{"compound": "vacant triply coordinated oxygen site next to a single Ti atom in HfO2 with Δμ(O) set to −3 eV", "method": "VASP (HSE06 single points, Freysoldt)", "remark": "Fermi level 2 eV below the conduction edge", "E^f [eV]": 2.91}